Calculated properties

a TbMgCo<sub>4</sub>(110) slab (F-43m, No. 216) (terminated by TbMgCo<sub>2</sub> over 2 Co and, on the other side, terminated by 2 Co over TbMgCo<sub>2</sub>) was studied in r2SCAN, where its average surface energy of the two slab faces equals 1.78 J/m2 and its mean direction-averaged surface stress (tensile positive) equals 1.0 N/m.

an Y<sub>2</sub>Ni<sub>2</sub>Au(001) slab (Cmmm, No. 65) (terminated by 2 Y over Ni<sub>2</sub>Au and, on the other side, terminated by Ni<sub>2</sub>Au over 2 Y) was studied in r2SCAN, where its average surface energy of the two slab faces equals 1.52 J/m2 and its mean direction-averaged surface stress (tensile positive) equals 0.9 N/m.

Within r2SCAN, a Ni<sub>2</sub>FeO<sub>4</sub>(100) slab (Fd-3m, No. 227) (terminated by Ni<sub>2</sub>O<sub>4</sub> over Fe and, on the other side, terminated by Fe over Ni<sub>2</sub>O<sub>4</sub>) is found to have an average surface energy of the two slab faces of 1.32 J/m2 and a mean direction-averaged surface stress (tensile positive) of 1.2 N/m.

Within r2SCAN, a HfZr<sub>5</sub>N<sub>5</sub>(20-1) slab (C2/m, No. 12) (terminated by Zr<sub>3</sub>N<sub>2</sub> over HfZr<sub>2</sub>N<sub>3</sub> and, on the other side, terminated by HfZr<sub>2</sub>N<sub>3</sub> over Zr<sub>3</sub>N<sub>2</sub>) is found to have an average surface energy of the two slab faces of 1.65 J/m2 and a mean direction-averaged surface stress (tensile positive) of 3.8 N/m.

a Ba<sub>2</sub>YbCu<sub>3</sub>O<sub>7</sub>(011) slab (Pmmm, No. 47) (terminated by half a plane of Ba over Cu and, on the other side, terminated by half a plane of Ba over O) was studied in r2SCAN, where its average surface energy of the two slab faces equals 1.13 J/m2 and its mean direction-averaged surface stress (tensile positive) equals 1.7 N/m.

Within r2SCAN, the (001) surface of Ti2Pt2AlSb (I-42d) (ending in 2 Pt over Ti2AlSb and, on the other side, ending in Ti2AlSb over 2 Pt) is found to have an average surface energy of the two slab faces of 2.17 J/m2 and a mean direction-averaged surface stress (tensile positive) of 2.0 N/m.

a Zr<sub>2</sub>Co<sub>6</sub>B(100) slab (Fm-3m, No. 225) (terminated by Co over 2 Zr and, on the other side, terminated by Co<sub>4</sub>B over Co) was studied in r2SCAN, where its average surface energy of the two slab faces equals 2.54 J/m2 and its mean direction-averaged surface stress (tensile positive) equals 2.9 N/m.

Within r²SCAN+rVV10, a Cu<sub>3</sub>In<sub>3</sub>SiSe<sub>8</sub>(102) slab (P-4, No. 81) (terminated by Se over Cu and CuSiSe and, on the other side, terminated by Se over Cu and In<sub>2</sub>Se<sub>3</sub>) is found to have an average surface energy of the two slab faces of 0.64 J/m2 and a mean direction-averaged surface stress (tensile positive) of 0.4 N/m.

Within r2SCAN, a LaScNi<sub>2</sub>Ga<sub>2</sub>(10-11) slab (P-3m1, No. 164) (terminated by Sc over Ni and, on the other side, terminated by Ni over Ga) is found to have an average surface energy of the two slab faces of 1.34 J/m2 and a mean direction-averaged surface stress (tensile positive) of 0.4 N/m.

Within r2SCAN, the (10-11) surface of Sm2Co5Ga2 (R-3m) (ending in Sm over Co and, on the other side, ending in Co over Sm) is found to have an average surface energy of the two slab faces of 1.54 J/m2 and a mean direction-averaged surface stress (tensile positive) of 1.2 N/m.

a Sr<sub>4</sub>HfO<sub>6</sub>(02-21) slab (R-3c, No. 167) (terminated by O over Sr<sub>2</sub>O (out of Sr<sub>2</sub>O<sub>2</sub>) and O and, on the other side, terminated by O (out of Sr<sub>2</sub>O<sub>2</sub>) over O and Sr) was studied in r2SCAN, where its average surface energy of the two slab faces equals 1.10 J/m2, its energy of occupied surface states above the valence band maximum equals 0.57 eV, its energy of the lowest unoccupied surface state below the CBM equals 1.23 eV and its mean direction-averaged surface stress (tensile positive) equals 0.8 N/m.

Within r2SCAN, the (111) surface of CdO (F-43m) (ending in O over Cd and, on the other side, ending in Cd over O) is found to have an average surface energy of the two slab faces of 1.35 J/m2 and a mean direction-averaged surface stress (tensile positive) of -1.9 N/m. As measured, CdO (Fm-3m) has a mean surface energy of 0.5 J/m² (rough surface enthalpy from heat of dissolution of powder, heat of solution calorimetry).

Within r2SCAN, the (001) surface of Cu2ZnSiSe2S2 (C2) (ending in half a plane of Zn over Se) is found to have an average surface energy of the two slab faces of 0.53 J/m2 and a mean direction-averaged surface stress (tensile positive) of 0.0 N/m.

an Y<sub>3</sub>MgZn<sub>4</sub>(10-11) slab (R-3m, No. 166) (terminated by Zn over Mg and, on the other side, terminated by Y over Zn, Y, Zn and Y) was studied in r2SCAN, where its average surface energy of the two slab faces equals 1.31 J/m2 and its mean direction-averaged surface stress (tensile positive) equals 0.8 N/m.

Within r2SCAN, an ordered Sr<sub>1.5</sub>Ca<sub>1.5</sub>Au<sub>2</sub>(010) slab (Amm2, No. 38) (terminated by Sr over SrCaAu<sub>2</sub> and, on the other side, terminated by Au over 2 Ca) is found to have an average surface energy of the two slab faces of 0.67 J/m2 and a mean direction-averaged surface stress (tensile positive) of 0.8 N/m.

a Nd<sub>4</sub>MgIr(100) slab (F-43m, No. 216) (terminated by 2 Ir over 2 Nd and, on the other side, terminated by 2 Mg over Nd) was studied in r2SCAN, where its average surface energy of the two slab faces equals 1.02 J/m2 and its mean direction-averaged surface stress (tensile positive) equals 0.4 N/m.

an Y<sub>4</sub>PtGa<sub>3</sub>(101) slab (Imm2, No. 44) (terminated by Ga over Y and Pt and, on the other side, terminated by Y over Y, Ga, Y and Ga) was studied in r2SCAN, where its average surface energy of the two slab faces equals 1.43 J/m2 and its mean direction-averaged surface stress (tensile positive) equals 1.2 N/m.

Within r2SCAN, a WRu<sub>6</sub>Al<sub>5</sub>(021) slab (Cmmm, No. 65) (terminated by Ru over Al, Ru, Al, Ru, Al, Ru and W and, on the other side, terminated by Al over Ru, Al, Ru and W) is found to have an average surface energy of the two slab faces of 2.99 J/m2 and a mean direction-averaged surface stress (tensile positive) of 2.1 N/m.

Within r2SCAN, the (101) surface of Nb2MoRh (P4/mmm) (ending in Mo over Nb and, on the other side, ending in Nb over Rh) is found to have an average surface energy of the two slab faces of 2.59 J/m2 and a mean direction-averaged surface stress (tensile positive) of 2.6 N/m.

Within r2SCAN, a dichromium phosphide(0001) slab (P-62m, No. 189) (terminated by Cr<sub>3</sub>P<sub>2</sub> over Cr<sub>3</sub>P and, on the other side, terminated by Cr<sub>3</sub>P over Cr<sub>3</sub>P<sub>2</sub>) is found to have an average surface energy of the two slab faces of 1.63 J/m2 and a mean direction-averaged surface stress (tensile positive) of -1.1 N/m.

Within r2SCAN, a CuIn(10-10) slab (P6/mmm, No. 191) (terminated by In over 2 Cu and, on the other side, terminated by CuIn over In) is found to have an average surface energy of the two slab faces of 0.94 J/m2 and a mean direction-averaged surface stress (tensile positive) of 1.0 N/m.

Within r2SCAN, an ErRhSn(11-20) slab (P-62m, No. 189) (terminated by Er over 3 Rh and, on the other side, terminated by 2 Er over Sn) is found to have an average surface energy of the two slab faces of 1.47 J/m2 and a mean direction-averaged surface stress (tensile positive) of 0.5 N/m.

Within r²SCAN+rVV10, an Ag<sub>2</sub>HgGeTeS<sub>3</sub>(110) slab (Cm, No. 8) (terminated by half a plane of Hg over Te and, on the other side, terminated by half a plane of Hg over S) is found to have an average surface energy of the two slab faces of 0.41 J/m2 and a mean direction-averaged surface stress (tensile positive) of 0.2 N/m.

a Ti<sub>6</sub>Ru<sub>7</sub>Al<sub>16</sub>(111) slab (Fm-3m, No. 225) (terminated by half a plane of Ti over 3 Al) was studied in r2SCAN, where its average surface energy of the two slab faces equals 1.88 J/m2 and its mean direction-averaged surface stress (tensile positive) equals 1.0 N/m.